compound	space group	case	functional	remark	result
monoclinic HfO2	-	Si_Hf-Si_Hf associate, charge -1, spin 1/2, about C1 symmetry, nucleus: O with 3 Hf at 2.09 to 2.15 Å, 2.75 Å from the atom with the most spin	DD-PBE0 on HSE06 geometries	this charge is never the stable one	a_iso(¹⁷O) -56.9 MHz; electron–nuclear dipolar coupling constant T for ¹⁷O (A∥ = A_iso + 2T) -6.85 MHz; oxygen-17 quadrupole coupling constant (QCC) 0.65 MHz; net unpaired spin inside the atomic Voronoi polyhedron 0.066 electrons
m-O2Zr	-	Sc_Zr-N_O associate, charge -1, spin 1/2, on the O site with 4 Zr at a mean 2.21 Å, about C1 symmetry, nucleus: O with 2 Zr at 2.05 to 2.13 Å and 1 Sc at 2.07 Å, 2.64 Å from the atom with the most spin	DD-PBE0 on HSE06 geometries	this charge is never the stable one	a_iso(¹⁷O) -13.6 MHz; electron–nuclear dipolar coupling constant T for ¹⁷O (A∥ = A_iso + 2T) -7.35 MHz; oxygen-17 quadrupole coupling constant (QCC) 0.90 MHz; net unpaired spin inside the atomic Voronoi polyhedron 0.042 electrons
corundum (Al2O3)	-	F_O-F_O associate, charge +1, spin 1/2, about C2 symmetry, nucleus: O with 4 Al at 1.80 to 1.99 Å, 1.8 Å from the atom with the most spin, mean of 2 alike, the lower in isotropic coupling's size of 2 such	DD-PBE0 on HSE06 geometries	this charge is never the stable one	a_iso(¹⁷O) -8.44 MHz; electron–nuclear dipolar coupling constant T for ¹⁷O (A∥ = A_iso + 2T) -0.92 MHz; oxygen-17 quadrupole coupling constant (QCC) 2.19 MHz; net unpaired spin inside the atomic Voronoi polyhedron 0.004 electrons
HfZrO4	Pc	F on O's site next to Ti on Hf's site, polar orthorhombic phase, Hf and Zr in alternate (001) planes, charge 0, spin 1/2, on the O site with 2 Hf and 1 Zr at a mean 2.11 Å, about C1 symmetry, nucleus: O with 1 Ti at 2.08 Å, 2 Zr at 2.12 to 2.24 Å and 1 Hf at 2.22 Å, 2.08 Å from the atom with the most spin	DD-PBE0 on HSE06 geometries	-	a_iso(¹⁷O) 2.47 MHz; electron–nuclear dipolar coupling constant T for ¹⁷O (A∥ = A_iso + 2T) -1.37 MHz; oxygen-17 quadrupole coupling constant (QCC) -1.22 MHz; net unpaired spin inside the atomic Voronoi polyhedron 0.004 electrons
β-Ga2O3	#12	Se_O, charge +3, spin 1/2, on the O site with 3 Ga at a mean 1.91 Å, about C1 symmetry, nucleus: O with 1 Se at 1.78 Å and 2 Ga at 1.96 to 2.21 Å, 1.78 Å from the atom with the most spin	DD-PBE0 on HSE06 geometries	this charge is never the stable one	a_iso(¹⁷O) -10.8 MHz; electron–nuclear dipolar coupling constant T for ¹⁷O (A∥ = A_iso + 2T) -15.1 MHz; oxygen-17 quadrupole coupling constant (QCC) -9.84 MHz; net unpaired spin inside the atomic Voronoi polyhedron 0.074 electrons
tetragonal HfO4Si	#141	La_Hf, charge 0, spin 1/2, about C1 symmetry, nucleus: O with 1 Si at 1.65 Å and 1 Hf at 2.09 Å, with the most spin	PBEsol on HSE06 geometries	the defect's images may have set the spin's place	a_iso(¹⁷O) -31.5 MHz; electron–nuclear dipolar coupling constant T for ¹⁷O (A∥ = A_iso + 2T) -67.9 MHz; oxygen-17 quadrupole coupling constant (QCC) -6.14 MHz; net unpaired spin inside the atomic Voronoi polyhedron 0.425 electrons
InGaZnO4	P2/m	Au on Ga's site, Ga and Zn ordered in rows, charge -1, spin 1/2, about Cs symmetry, nucleus: O with 2 Zn at 1.90 Å, 1 Ga at 1.94 Å and 1 Au at 2.35 Å, 2.35 Å from the atom with the most spin	r2SCAN on HSE06 geometries	in a test radical the isotropic part was over 25% off the all-electron value	a_iso(¹⁷O) -31.8 MHz; electron–nuclear dipolar coupling constant T for ¹⁷O (A∥ = A_iso + 2T) -11.2 MHz
argutite (GeO2)	-	Ag_Ge, charge 0, spin 1/2, about D2h symmetry, nucleus: O with 2 Ge at 1.86 to 1.90 Å and 1 Ag at 1.97 Å, 1.97 Å from the atom with the most spin, mean of 4 alike	HSE06	-	a_iso(¹⁷O) -18.8 MHz; electron–nuclear dipolar coupling constant T for ¹⁷O (A∥ = A_iso + 2T) -7.27 MHz; oxygen-17 quadrupole coupling constant (QCC) 10.3 MHz; quadrupolar asymmetry parameter ηQ 0.43; net unpaired spin inside the atomic Voronoi polyhedron 0.038 electrons; PAW-sphere s spin population of the atom 0.003 electrons